Within PBEsol on rescaled r²SCAN geometries, cleavage through a sheet of Co on Ru sites in the (0001) plane of elemental ruthenium [P6_3/mmc] (1 Co per 3 primitive in-plane unit cells (planar density 5.26 × 10¹⁴ cm⁻²), electrically neutral cell, fracture plane between layers initially 2.13 Å apart) (remark: the same calculation in r2SCAN missed its lab check; may be of another magnetic state) is found to have a change in relaxed ideal work of fracture per Co atom (energy at the new surface minus that in the bulk, negative if embrittling) of -0.22 eV and a change in relaxed work of separation ΔW_sep/W_sep,0 relative to the pure crystal of -3.0 %.